Calculated properties

crystal & system & functional & remark & ΔE$_{inc}$ (negative if favourable) [eV] \\
\hline
clean silicon (001) 2×1 surface under an equibiaxial in-plane strain of −1.5% & reaction P (adatom) + Si (top layer) → P (top layer) + Si (adatom) (incorporation of an adatom), surface supercell of 2.29 nm² & HSE06-D3(BJ)//r2SCAN+rVV10 & not checked against measurements & -0.42 \\
bare InN(10$\bar{1}$0) & reaction Be (adatom) + In (top layer) → Be (top layer) + In (adatom) (incorporation of an adatom), surface supercell of 1.61 nm² & RPBE//r2SCAN+rVV10 & not checked against measurements; a carrier lies partly on the slab's underside & -1.77 \\
bare AlN(11$\bar{2}$0) & reaction Si (adatom) + Al (top layer) → Si (top layer) + Al (adatom) (incorporation of an adatom), surface supercell of 1.07 nm² & ωB97M-V//r2SCAN+rVV10 & not checked against measurements; includes a rearrangement of the surface & -0.42 \\
clean Si(001)-(2×1) capped with a single atomic layer of Sb & reaction C (adatom) + Sb (top layer) → C (top layer) + Sb (adatom) (incorporation of an adatom), surface supercell of 2.36 nm² & HSE06-D3(BJ)//r2SCAN+rVV10 & not checked against measurements; a structure isn't fully relaxed; includes a rearrangement of the surface & -2.06 \\
bare AlN(11$\bar{2}$0) & reaction In (adatom) + Al (top layer) → In (top layer) + Al (adatom) (incorporation of an adatom), surface supercell of 1.07 nm² & rev-vdW-DF2//r2SCAN+rVV10 & not checked against measurements & 2.66 \\
bare GaAs(110) & reaction Al (adatom) + Ga (top layer) → Al (top layer) + Ga (adatom) (incorporation of an adatom), surface supercell of 1.35 nm² & rev-vdW-DF2//r2SCAN+rVV10 & not checked against measurements; includes a rearrangement of the surface & -0.59 \\
clean Si(001)-(2×1) capped with a single atomic layer of Ge & reaction Al (adatom) + Ge (top layer) → Al (top layer) + Ge (adatom) (incorporation of an adatom), surface supercell of 2.36 nm² & RPBE//r2SCAN+rVV10 & not checked against measurements; includes a rearrangement of the surface & -0.04 \\
clean Si(001)-2×1, with its top layer of Sb & reaction Si (adatom) + Sb (top layer) → Si (top layer) + Sb (adatom) (incorporation of an adatom), 2.36 nm² cell & rev-vdW-DF2//r2SCAN+rVV10 & not checked against measurements; includes a rearrangement of the surface; its electronic state is in doubt & -0.28 \\
clean Ge(001)-2×1 & reaction Te (adatom) + Ge (top layer) → Te (top layer) + Ge (adatom) (incorporation of an adatom), 2.56 nm² cell & RPBE//r2SCAN+rVV10 & not checked against measurements & -0.21 \\
bare InN(10$\bar{1}$0) & reaction Sc (adatom) + In (top layer) → Sc (top layer) + In (adatom) (incorporation of an adatom), surface supercell of 1.61 nm² & HSE06-D3(BJ)//r2SCAN+rVV10 & not checked against measurements; its electronic state is in doubt & -1.83 \\
bare GaN(10$\bar{1}$0) & reaction In (adatom) + Ga (top layer) → In (top layer) + Ga (adatom) (incorporation of an adatom), surface supercell of 1.32 nm² & rev-vdW-DF2//r2SCAN+rVV10 & not checked against measurements; includes a rearrangement of the surface & 0.84 \\
bare AlAs(110) & reaction In (adatom) + Al (top layer) → In (top layer) + Al (adatom) (incorporation of an adatom), surface supercell of 1.36 nm² & HSE06-D3(BJ)//r2SCAN+rVV10 & not checked against measurements & 0.95 \\
clean silicon (001) 2×1 surface under an equibiaxial in-plane strain of −3.0% & reaction In (adatom) + Si (top layer) → In (top layer) + Si (adatom) (incorporation of an adatom), surface supercell of 2.22 nm² & r2SCAN+rVV10 & not checked against measurements; includes a rearrangement of the surface & 0.83 \\
bare GaN(11$\bar{2}$0) & reaction Be (adatom) + Ga (top layer) → Be (top layer) + Ga (adatom) (incorporation of an adatom), surface supercell of 1.14 nm² & RPBE//r2SCAN+rVV10 & not checked against measurements & -2.02 \\
clean Ge(001)-2×1 & reaction As (adatom) + Ge (top layer) → As (top layer) + Ge (adatom) (incorporation of an adatom), 2.56 nm² cell & r2SCAN+rVV10 & not checked against measurements & -0.28 \\
bare AlN(11$\bar{2}$0) & reaction Ge (adatom) + Al (top layer) → Ge (top layer) + Al (adatom) (incorporation of an adatom), surface supercell of 1.07 nm² & rev-vdW-DF2//r2SCAN+rVV10 & not checked against measurements & 1.14 \\